| Formula | Space group | System | Method | Computed energy band gap [eV] | experiment |
|---|---|---|---|---|---|
| gallium oxide (Ga2O3) | R3m | biaxial ε∥ = -1%, (0001) plane | HSE06 | 3.9 | unstrained Ga2O3 (C2/m): band gap = 4.9 eV (direct) |